K2NiF4-type Eu2TiO4: calculated and measured properties

### Lattice constant c
| source | value | notes |
|---|---|---|
| lab | 12.532 Å | K2NiF4 type |
| LDA | 12.04 Å | calculated |

### Lattice constant a
| source | value | notes |
|---|---|---|
| lab | 3.883 Å | K2NiF4 type |
| LDA | 3.824 Å | calculated |